According to r2SCAN, FeRhAl$_{2}$ [P4/mmm] (plane: (0 0 1), along: 1 0 0) has an ideal shear strength (ISS) of 18.1 GPa and a shear strain at maximum shear stress of 20 %.